When (100)-oriented t-Hf0.5Zr0.5O2 (P42/nmc) between two iridium (110) electrodes shorted together (8 cation planes thick, ordered alloy, clamped to the polar phase's lattice, pseudocubic indices, fourfold axis in the plane along the polar phase's long axis, fcc Ir strained to fit the film, abrupt single-domain model) is calculated with PBEsol with a finer k-mesh on r2SCAN+rVV10 geometries (remark: not checked against measurements), the total energy referenced to the corresponding polar-phase capacitor is 50 meV per formula unit.
When a short-circuited metal/insulator/metal stack of monoclinic P21/c HfO2(001) with O-terminated IrO2(100) contacts on both sides (8 cation planes thick, clamped to the polar phase's lattice, twofold axis a along the polar phase's long axis, rutile IrO2 strained to fit the film, abrupt single-domain model) is calculated with PBEsol with a finer k-mesh on r2SCAN+rVV10 geometries (remark: not checked against measurements; the electrode is strained by up to 5.1%; an electrode reconstructed; the reference film became distorted at an interface), the total energy referenced to the corresponding polar-phase capacitor is -9 meV per formula unit.
We ran PBEsol with a finer k-mesh on r2SCAN+rVV10 geometries on a Hf0.5Zr0.5O2(001) thin-film capacitor (monoclinic P21/c phase, Rh(110) electrodes, short-circuited) (8 cation planes thick, ordered alloy, clamped to the polar phase's lattice, twofold axis a along the polar phase's long axis, fcc Rh strained to fit the film, abrupt single-domain model) (remark: not checked against measurements) and found that its total energy referenced to the corresponding polar-phase capacitor is -49 meV per formula unit.
When a short-circuited metal/insulator/metal stack of monoclinic P21/c ZrO2(001) with N-terminated TiN(111) contacts on both sides (8 cation planes thick, clamped to the polar phase's lattice, twofold axis a along the polar phase's long axis, rock-salt TiN strained to fit the film, abrupt single-domain model) is calculated with RPBE on r2SCAN+rVV10 geometries (remark: not checked against measurements; the film didn't stay uniform, so its phase and any polarization are only the starting ones; an electrode reconstructed; an electrode reconstructed in the reference capacitor), the total energy referenced to the corresponding polar-phase capacitor is -91 meV per formula unit.
When a shorted capacitor of tetragonal (P42/nmc) Hf0.5Zr0.5O2 (100) between O-ended RuO2(100) electrodes (8 cation planes thick, ordered alloy, clamped to the polar phase's lattice, pseudocubic indices, fourfold axis in the plane along the polar phase's long axis, rutile RuO2 strained to fit the film, abrupt single-domain model) is calculated with RPBE on r2SCAN+rVV10 geometries (remark: not checked against measurements; an electrode reconstructed; an energy is sensitive to spin; the reference film became distorted at an interface), the total energy referenced to the corresponding polar-phase capacitor is -5 meV per formula unit and the areal interface-plus-field energy relative to the polar capacitor is -0.67 J m⁻².